Simulation summary

We ran r2SCAN meta-GGA on O at an interstitial site in Zr2Sb (I4/mmm, #139) and found that its change of the cell's net moment with one O atom added is 0.00 μB.
When O at an interstitial site in Hf2ReIr (Amm2, #38) is calculated with r2SCAN meta-GGA, the change of the cell's net moment with one O atom added is 0.00 μB.
When O at an interstitial site in C15 NbCo2 is calculated with r2SCAN meta-GGA, the change of the cell's net moment with one O atom added is 0.16 μB.